First-principles data

Compound; Symmetry; observed; Method; Result
Cd₃ZnSe₄; P-43m, no. 215; -; WC; "G_Hill 17.62 GPa; VRH-averaged elastic modulus E 48.03 GPa; c11 72.24 GPa; c12 51.46 GPa; c44 25.10 GPa"
SnSe₂; Fd-3m, no. 227; SnSe2 (P-3m1): band gap = 1.0 eV (n-type); LDA; calculated band gap 0.21 eV